{"compound": "thallium copper rhodium bromide (Tl2CuRhBr6)", "space_group": "Fm-3m, #225", "method": "r2SCAN+rVV10", "average volume per atom [Å^3/atom]": 26.2}
{"compound": "K2CaCeO4", "space_group": "P2/m", "method": "r2SCAN", "average volume per atom [Å^3/atom]": 16.6}